Calculations on Pd7Co (Fm-3m) with DFT (r2SCAN) yield a C44 of 90.13 GPa, a highest spin moment of any atom of 2.384 μ_B, a ν_VRH of 0.338, a longitudinal acoustic velocity (polycrystalline average) of 4.866 km/s, a transverse acoustic velocity v_T in polycrystalline form of 2.407 km/s and a Debye temperature (elastic) of 328.9 K.